Simulation summary

Calculations on an O atom (bonded to 1 In, 1 Ga and 2 Zn; 3.85 Å from the defect) at interstitial H (charge +1; as a hydroxyl; nearest metals Ga at 2.4 Å, In at 2.7 Å, Zn at 2.9 Å, In at 2.9 Å and Zn at 3.2 Å) in amorphous InGaZnO4 of low density (4.75 g/cm³) with r2SCAN meta-GGA (remark: not checked against measurements; a learned potential made the glass; without the cell's charged background, about 0.2 eV higher per unit of positive charge; with the core hole its sign may differ) yield an O 1s BE shift (initial state only) vs. mean O BE of the defect-free film of 0.61 eV and an initial-state oxygen 1s core-electron binding energy minus that of the same atom without the defect of 0.52 eV.